Computed values

* Y2C3N6 [C2/m], (001) biaxial strain, ε = +1.2%: GGA-PBEsol atomic volume 12.7 Å^3/atom
* CsRbBr2I4 [R-3m]: r2SCAN+rVV10 atomic volume 42.1 Å^3/atom